Calculated properties

MgAs$_{2}$ (magnesium arsenide) in I4$_{1}$22, #98; hybrid DFT (HSE06); theoretical least direct gap: 1.49 eV
MgTe in F-43m; Boltzmann equation in r²SCAN; share of the lattice thermal conductivity that is tunnelling between modes at 300 K by the Boltzmann equation in r2SCAN: 1.00 %; ratio of the best direction's lattice thermal conductivity to the worst's at 300 K by the Boltzmann equation in r2SCAN: 1.00; lattice thermal conductivity in its worst direction at 300 K by the Boltzmann equation in r2SCAN: 18.13 W/(m K); mean width of the phonons, as a share of their frequency, at 300 K by the Boltzmann equation in r2SCAN: 0.80 %; mean lattice thermal conductivity in r2SCAN at 300 K: 18.0 W/(m K)
LaNb$_{7}$O$_{12}$ (lanthanum niobium oxide) in P2$_{1}$/c, #14; Boltzmann equation in r²SCAN; mean width of the phonons, as a share of their frequency, at 300 K by the Boltzmann equation in r2SCAN: 1.48 %
Zn$_{3}$Al$_{2}$Te$_{6}$ (zinc aluminum telluride) in R3, #146; HSE06 with spin-orbit coupling where it matters, at 300 K; density-of-states mass of the holes in HSE06: 1.05 mₑ; density-of-states mass of the electrons in HSE06: 0.45 mₑ
ordered In$_{0.75}$Ga$_{0.25}$N in Cm, #8; hybrid DFT (HSE06); complexity factor of the electrons in HSE06: 0.9; electron mass in HSE06, in the lightest direction: 0.10 mₑ; electron mass in HSE06, in the heaviest direction: 0.11 mₑ; assured complexity factor of the electrons in HSE06: 0.9; assured density-of-states mass of the electrons in HSE06: 0.10 mₑ; least vertical distance from the electrons' band to the next, near its edge, in HSE06, up to 5 eV: 3.01 eV
CuIrO4 in Cmmm; DFT (r2SCAN); energy of formation: -0.74 eV/atom
monoclinic BiMnO$_{3}$ in C2/c, #15; r²SCAN+U with the gap of HSE06, with independent particles; film's extinction coefficient k at 193 nm: 1.36; film's refractive index n at 193 nm: 2.99
ordered CdTe$_{0.5}$Se$_{0.25}$S$_{0.25}$ in I$\bar{4}$2m, #121, (001) face; r²SCAN+rVV10; surface energy: 0.52 J/m2